alpha-AgGaO2 (space group R-3m), molybdenum atom occupying a gallium lattice site, 1 in 7 / r2SCAN / net spin magnetic moment per cell: 2.926 μ_B
alpha-PbBiVO5, neutral vanadium vacancy defect, 32-atom cell / PBEsol / net spin magnetic moment per cell: 1 μ_B / maximum site-projected spin moment: 0.287 μ_B